{"compound": "MoW₂TeS₂Se₃", "system": "2D sheet", "method": "HSE06", "remark": "doubtful", "electron affinity [eV]": 3.78}
{"compound": "chromic fluoride (CrF₃)", "space_group": "R-3c, No. 167", "system": "(10-10) surface plane, 7.1 Å film", "method": "PBEsol", "electron affinity [eV]": 5.81}
{"compound": "VTaO₅(010) surface", "space_group": "P2₁/m, No. 11", "system": "9.3 Å film", "method": "PBEsol", "electron affinity [eV]": 5.26}
{"compound": "BiSbTe₃", "space_group": "R3m, No. 160", "system": "2D sheet, 3 layers", "method": "r2SCAN+rVV10", "remark": "doubtful", "electron affinity [eV]": 4.29}
{"compound": "CuAgO(100) surface", "space_group": "P4₃22, No. 95", "system": "8.8 Å film", "method": "HSEsol", "electron affinity [eV]": 5.56}
{"compound": "GaVC2", "space_group": "P63mc", "system": "(10-10) surface, 5.7 Å film", "method": "optB88-vdW", "electron affinity [eV]": 4.86}
{"compound": "SnSi₃C₄(11-20) surface", "space_group": "R3m, No. 160", "system": "6.4 Å film", "method": "HSEsol", "electron affinity [eV]": 4.53}
{"compound": "Ga2AlSb3", "space_group": "P3m1", "system": "(11-20) surface, 8.6 Å film", "method": "PBEsol+D3(BJ)", "electron affinity [eV]": 3.92}